Calculated properties

Within r2SCAN, a B–B defect pair (B_C–B_C) in 4H-SiC (lowest formation energy configuration for each q) (remark: not checked against measurements) is found to have a relaxation volume at charge +1, Fermi level at the top of the valence band of 9.0 Å³, an Ω_rel for q = +1 with E_F at the conduction-band minimum of 9.3 Å³, a strain derivative of the defect formation energy, dE_f/dε, for biaxial tension in the (001) plane, q = +1, E_F at the VBM of -129 meV/%, a strain sensitivity of the defect formation energy under [100] uniaxial tensile stress, signed minimum over orientations (q = +1, Fermi level at VBM) of -101 meV/% and a maximum strain derivative of the defect formation energy over orientations, uniaxial tension along [100], charge state +1, Fermi level at the VBM of 47 meV/%. Within HSE06, a Li dopant on an Al site in 2H-AlN (lowest formation energy configuration for each q) (remark: not checked against measurements) is found to have a relaxation volume ΔV_rel of the 0 charge state of 4.4 Å³, a slope of the defect formation energy versus biaxial strain in the (001) plane (tensile positive) for charge state 0 of -118 meV/%, a lowest slope of formation energy vs. tensile strain among defect orientations, uniaxial stress along [100], charge 0 of -65 meV/% and a strain derivative of the defect formation energy for uniaxial stress along [100] (tensile strain positive), charge state 0, maximum over defect orientations of -30 meV/%. Within HSE06, a B dopant on a Ga site in wurtzite GaN in P6_3mc, no. 186 (lowest formation energy configuration for each q) (remark: not checked against measurements) is found to have a relaxation volume ΔV_rel of the 0 charge state of -13.5 Å³, a slope of the defect formation energy versus biaxial strain in the (001) plane (tensile positive) for charge state 0 of 259 meV/% and a formation energy change per unit tensile strain under [100] uniaxial stress, defect charge 0 of 88 meV/%. A Li–vacancy defect pair (Li_Zn–v_Zn) in B4 ZnO (lowest formation energy configuration for each q) was studied in r2SCAN (remark: the pair may not be bound; not checked against measurements), where its relaxation volume at charge -3, Fermi level at the top of the valence band equals -1.6 Å³, its Ω_rel for q = -3 with E_F at the conduction-band minimum equals -6.5 Å³, its strain derivative of the defect formation energy, dE_f/dε, for biaxial tension in the (001) plane, q = -3, E_F at the VBM equals 1 meV/% and its dE^f/dε under [100] uniaxial tension, charge state -3, E_F = E_V equals 0 meV/%. Within r2SCAN, a B–Ga defect pair (B_Si–Ga_Si) in diamond cubic Si (lowest formation energy configuration for each q) (remark: the pair may not be bound) is found to have a relaxation volume at charge -2, Fermi level at the top of the valence band of -14.8 Å³, an Ω_rel for q = -2 with E_F at the conduction-band minimum of -9.1 Å³, a strain derivative of the defect formation energy, dE_f/dε, for biaxial tension in the (001) plane, q = -2, E_F at the VBM of 113 meV/%, a strain sensitivity of the defect formation energy under [110] uniaxial tensile stress, signed minimum over orientations (q = -2, Fermi level at VBM) of 50 meV/% and a maximum strain derivative of the defect formation energy over orientations, uniaxial tension along [110], charge state -2, Fermi level at the VBM of 55 meV/%. Within DD-r²SCAN, a C–H defect pair (C_O–H_i) in beta-Ga2O3 (lowest formation energy configuration for each q) (remark: not checked against measurements) is found to have a relaxation volume at charge +3, Fermi level at the top of the valence band of 7.9 Å³, an Ω_rel for q = +3 with E_F at the conduction-band minimum of 29.5 Å³, a strain derivative of the defect formation energy, dE_f/dε, for biaxial tension in the (001) plane, q = +3, E_F at the VBM of 22 meV/% and a dE^f/dε under [100] uniaxial tension, charge state +3, E_F = E_V of 112 meV/%. Ga in an interstitial position in zircon-type HfSiO4 (most stable configuration on the diffusion path) was studied in HSE06 (remark: not checked against measurements), where its relaxation volume at charge +1, Fermi level at the top of the valence band equals 12.2 Å³ and its Ω_rel for q = +1 with E_F at the conduction-band minimum equals 16.1 Å³. A Cr dopant on a Hf site in monoclinic HfO2 in P2_1/c, no. 14 (lowest formation energy configuration for each q) was studied in r2SCAN (remark: not checked against measurements), where its relaxation volume ΔV_rel of the 0 charge state equals -3.7 Å³. A B–vacancy defect pair (B_Si–v_Si) in zinc-blende SiGe in F-43m, no. 216 (atomically ordered alloy, global-minimum geometry for each charge state q) was studied in HSE06 (remark: the spin is unsure; the pair may not be bound; not checked against measurements), where its relaxation volume at charge -2, Fermi level at the top of the valence band equals -27.3 Å³, its Ω_rel for q = -2 with E_F at the conduction-band minimum equals -21.7 Å³, its minimum dE_f/dε over defect orientations for biaxial tensile strain in the (001) plane, q = -2, E_F at the VBM equals 142 meV/%, its upper bound over defect orientations of the formation energy change per unit tensile biaxial strain in the (001) plane, charge -2, Fermi level at VBM equals 210 meV/%, its strain sensitivity of the defect formation energy under [110] uniaxial tensile stress, signed minimum over orientations (q = -2, Fermi level at VBM) equals 43 meV/% and its maximum strain derivative of the defect formation energy over orientations, uniaxial tension along [110], charge state -2, Fermi level at the VBM equals 109 meV/%. A P–O defect pair (P_Si–O_i) in α-quartz SiO2 in P3_221, no. 154 (lowest formation energy configuration for each q) was studied in r2SCAN (remark: not checked against measurements), where its relaxation volume ΔV_rel of the 0 charge state equals 6.7 Å³. Pb on Mg's site in MgO in Fm-3m (in its lowest form at each charge) was studied in DD-r²SCAN (remark: not checked against measurements), where its relaxation volume ΔV_rel of the 0 charge state equals 20.1 Å³, its slope of the defect formation energy versus biaxial strain in the (001) plane (tensile positive) for charge state 0 equals -318 meV/% and its formation energy change per unit tensile strain under [110] uniaxial stress, defect charge 0 equals -149 meV/%. A Si–vacancy defect pair (Si_Al–v_Al) in sapphire (Al2O3) (most stable configuration on the diffusion path) was studied in PBEsol (remark: not checked against measurements), where its relaxation volume at charge -2, Fermi level at the top of the valence band equals 2.3 Å³ and its Ω_rel for q = -2 with E_F at the conduction-band minimum equals -14.1 Å³. Within r2SCAN, a Li dopant on a Mo site in α-MoSi2 (remark: not checked against measurements) is found to have a trace of the relaxation volume tensor of 1.1 Å³, a biaxial strain coefficient of the formation energy, (001) plane, tensile strain positive of -25 meV/% and a dE_f/dε (uniaxial stress ∥ [100], tensile ε > 0) of -9 meV/%. Within DD-r²SCAN, a Rh dopant on a Zr site in monoclinic ZrO2 in P2_1/c, no. 14 (lowest formation energy configuration for each q) (remark: not checked against measurements) is found to have a relaxation volume at charge -3, Fermi level at the top of the valence band of 7.9 Å³, an Ω_rel for q = -3 with E_F at the conduction-band minimum of 7.0 Å³, a strain derivative of the defect formation energy, dE_f/dε, for biaxial tension in the (001) plane, q = -3, E_F at the VBM of -268 meV/% and a dE^f/dε under [100] uniaxial tension, charge state -3, E_F = E_V of -142 meV/%. A vacancy–vacancy defect pair (v_N–v_Si) in β-Si3N4 (lowest formation energy configuration for each q) was studied in r2SCAN (remark: not checked against measurements), where its relaxation volume ΔV_rel of the 0 charge state equals 5.7 Å³. Cu on In's site in bixbyite In2O3 in Ia-3 (in its lowest form at each charge) was studied in HSEsol (remark: not checked against measurements), where its relaxation volume ΔV_rel of the 0 charge state equals -8.6 Å³.